DFT results

With r2SCAN+rVV10, we obtain for the reaction HfCl4 → HfCl3* + Cl* at a full inhibitor layer of isopropanol (bound by iPrOH → C3H7O* + ½ H2; 3.4 per nm²) on bare Cu(111) (1.48 nm² cell) (remark: includes a rearrangement of the surface; the inhibitors move aside, over an unknown barrier) a reacting Hf-Cl distance at the transition state of 3.34 Å, a reacting Hf-Cu distance at the transition state of 3.15 Å and a reacting Cl-Cu distance at the transition state of 2.47 Å.